{"formula": "P_Se substitution with a neighbouring V_Se on the far side of free-standing 1L 2H-WSe2", "xc": "rev-vdW-DF2", "remark": "a lower bound, as the guest's own compounds aren't counted; not checked against measurements", "formation energy in the neutral charge state in the W-rich limit, with P referenced to black P [eV]": 2.49, "formation energy in the neutral charge state in the Se-rich limit, with P referenced to black P [eV]": 3.97}
{"formula": "Ru_W-V_S defect pair in a free-standing 2H-WS2 monolayer", "xc": "r2SCAN+rVV10", "remark": "a lower bound, as the guest's own compounds aren't counted; not checked against measurements", "E_form (neutral, W-rich, hcp Ru reservoir) [eV]": 3.06, "E_form (neutral, S-rich, hcp Ru reservoir) [eV]": 1.78}